compound  symmetry  system  theory  remark  result
4H-silicon carbide  P6_3mc  Rh_i defect, 4H polytype, charge +2, spin 1/2, about Cs symmetry, nucleus: C with 4 Si at 1.86 to 2.01 Å and 1 Rh at 2.22 Å, 2.22 Å from the atom with the most spin  r²SCAN on HSE06 geometries  in a test radical the isotropic part was over 25% off the all-electron value  ¹³C isotropic hyperfine parameter a_iso 49.3 MHz; anisotropic ¹³C HFC A_aniso (A∥ = A_iso + 2A_aniso) 6.93 MHz
diamond (carbon)  -  S_C-Al_C associate, charge 0, spin 1/2, about Cs symmetry, nucleus: C with 4 C at 1.53 to 1.55 Å, 3.02 Å from the atom with the most spin, mean of 2 alike  HSE06  -  ¹³C isotropic hyperfine parameter a_iso 14.3 MHz; anisotropic ¹³C HFC A_aniso (A∥ = A_iso + 2A_aniso) 0.67 MHz; spin density integrated over the atom's Voronoi cell 0.005 electrons; s-orbital spin population in the atom's PAW sphere 0.002 electrons; p contribution to the site's PAW-sphere spin magnetisation 0.001 electrons